| Compound | Case | Method | Remark | Mg doping energy relative to NaCl-structure MgO as reactant and monoclinic ZrO$_{2}$ as product [eV per Mg] | Change in vacuum-level offset upon doping (face nearer the dopants minus far face) [eV] |
|---|---|---|---|---|---|
| a free-standing (101) film of 6 cation layers cut from tetragonal (P42/nmc) ZrO2 | indexed on a 3.6 × 3.6 × 5.2 Å cell, bare, doped with 1 Mg for Zr and 1 O vacancy per 45 Å² cell, dopants in the second cation layer | r2SCAN on r2SCAN+rVV10 geometries | not checked against measurements | 0.208 | -0.96 |